Simulation summary

TeO3 [R-3c] | HSE06 hybrid DFT | formation energy -0.78 eV atom⁻¹ [measured: formation enthalpy -83.6 kcal/mol]
orthorhombic PdBi3 [Ccce] | r2SCAN meta-GGA | formation energy -0.11 eV atom⁻¹
triclinic Y8CdMn7O24 [P-1] | r2SCAN+U | formation energy -2.98 eV atom⁻¹
orthorhombic NaNd3Al2O8 [Amm2] | r2SCAN meta-GGA | formation energy -3.35 eV atom⁻¹
triclinic BeTi16V7O40 [P1] | r2SCAN+U | formation energy -3.05 eV atom⁻¹
rhombohedral IrO2H [R-3m] | r2SCAN meta-GGA | formation energy -0.77 eV atom⁻¹
triclinic Ag5Hf2F13 [P-1] | r2SCAN+rVV10 | formation energy -2.66 eV atom⁻¹
cubic cobalt antimony sulfide [P213] | r2SCAN meta-GGA | formation energy -0.35 eV atom⁻¹
InSeBr [R3m] | HSE06+D3 | formation energy -0.77 eV atom⁻¹
trigonal KAuIn2S4 [P-3m1] | r2SCAN+rVV10 | formation energy -0.83 eV atom⁻¹
tetragonal MgScVO4 [P4122] | r2SCAN meta-GGA | formation energy -3.16 eV atom⁻¹
Ir7Zn4Ge6 [Im-3m] | r2SCAN meta-GGA | formation energy -0.19 eV atom⁻¹
Sc8Ag4Ga3Sn [P4/mmm] | r2SCAN meta-GGA | formation energy -0.47 eV atom⁻¹
spinel tin(IV) nitride [Fd-3m] | r2SCAN meta-GGA | formation energy 0.08 eV atom⁻¹
rhombohedral Zn3Ga24N27H2 [R3m] | r2SCAN meta-GGA | formation energy -0.49 eV atom⁻¹
Hf4Zr16O37S [P1] | r2SCAN meta-GGA | formation energy -3.58 eV atom⁻¹